First-principles data

Compound	Symmetry	Functional	Zn NQCC (absolute value) [MHz]	Highest nuclear quadrupole resonance frequency of zinc [MHz]
rhombohedral Zr6IrZn	R-3	r²SCAN	0.487	0.146